| crystal | system | functional | remark | Mo_Ir–V_Ir pair migration barrier along [-101] [eV] | Mo_Ir–V_Ir pair migration barrier along [1-21] [eV] |
|---|---|---|---|---|---|
| Mo diffusion along the Ir(111)/O-terminated α-quartz SiO2(0001) coincidence interface | matched at 13:4 surface cells, rotated by 13.9°, SiO2 strained by -0.4% and -0.4% | DFT (r2SCAN) | this method missed its lab check; an idealized interface | 2.92 | 2.92 |